Relaxed structures from a DFT study of the gas-phase insertion HfF4 + SiF2 → Hf(SiF3)F3

They can include metastable forms and fragments. Learned potentials proposed many of the starting structures.

A free molecule (6 F, 1 Hf and 1 Si atoms, singlet), relaxed in ωB97X-D3(BJ):
8
pbc="F F F"
Hf 1.07 -0.674 0.6
F 2.014 -1.528 -0.802
F 0.298 -1.905 1.813
F 2.1 0.655 1.47
F -1.964 1.358 0.493
Si -1.02 0.642 -0.574
F -1.96 -0.33 -1.42
F -0.537 1.782 -1.58

An intermediate (6 F, 1 Hf and 1 Si atoms, singlet), relaxed in ωB97X-D3(BJ):
8
pbc="F F F"
Hf 0.204 -0.719 0.06
F 1.928 -0.985 0.8
F 0.781 1.251 -0.89
F -0.939 -1.767 1.149
F 0.255 -1.646 -1.593
F -0.165 1.157 1.264
Si -0.587 2.075 -0.169
F -1.476 0.635 -0.621
